Calculated properties

An oxygen divacancy in monoclinic InGaZnO4 (P2/m) (Ga and Zn ordered in rows, charge +2, on the O site with 1 Zn at 1.98 Å and 3 In at 2.15 to 2.17 Å, atom: Zn with 4 O at 1.89 to 2.09 Å, 2.2 Å from the defect) was studied in HSE06 ΔSCF on r2SCAN geometries (remark: such values missed their lab check, which had only other elements), where its Zn 2p core-level shift (CLS) referenced to the ideal bulk crystal equals 0.89 eV.